With transition-state theory on rev-vdW-DF2//r2SCAN+rVV10 (no better than guessing on published processes), we obtain for the initial uptake of MoO2Cl2 after the inhibitor acetylacetone (enol) (100 Pa; a layer with a one-molecule gap in each cell wherever it stays) on clean Ru(0001) compared with amorphous HfO₂ with an OH density of 6.7 nm⁻² (10 Pa precursor partial pressure) (remark: this method missed its lab check on sticking probabilities; first steps on ideal surfaces, not a film's selectivity; one patch of a glass that a learned potential made; this approach missed its lab check on selectivity; uptake on HfO2 is rough; uptake on Ru(0001) may be too high) a log10 of the uptake rate on Ru(0001) over that on HfO2 (250 °C) of 0.9.